compound & symmetry & case & theory & remark & result \\
\hline
TaMo$_2$Si$_2$C$_5$ & #156 & - & DFT (r2SCAN) & doubtful: two programs disagree under PBEsol & imaginary part of the refractive index at 589 nm 2.253 \\
Ga7As4Sb3 & R3 & - & SevenNet-l3i5 (machine-learned potential) & - & bulk elastic modulus 49 GPa \\
Nb$_2$GeAs$_3$ & #115 & - & PET-MAD-S 1.6 (machine-learned potential) & - & ΔH$_f$ -0.5 eV/atom \\
Co$_4$Pd$_3$ & #12 & spins ferromagnetic & BEEF-vdW & doubtful: it includes the strain energy of another functional's geometry & ΔH$_f$ 0.1 eV/atom \\
Fe$_2$ZnSi & #123 & +3% uniaxial strain along [001] & DFT (PBEsol) & - & mean ε$_{trans}$ -0.982 % \\
Ni$_5$Cu$_2$Au$_2$ & #71 & - & BEEF-vdW & - & density of states within about 0.2 eV of the Fermi energy 1.271 states/eV per atom; near-E$_F$ spin polarization -61.81 %; maximum site-projected spin moment 0.375 μB \\
ZrPtNi$_3$Pd & #8 & Cm order with 42% unlike pairs & DFT (r2SCAN) & - & density of states within about 0.4 eV of the Fermi energy 0.938 states/eV per atom; relative energy E$_{rel}$ (reference: R3m ordering) -7.253 meV atom⁻¹ \\
UIn & #123 & - & hybrid DFT (HSE06) & doubtful: it relaxed to a cell whose proportions differ from the given one's by over 8% & ΔH$_f$ -0.1 eV/atom \\